Computed values

crystal	space group	method	near-Fermi-level density of states (DOS, window half-width ≈ 0.2 eV) [states/eV per atom]
HfNbO4	I-4m2	SCAN	0.826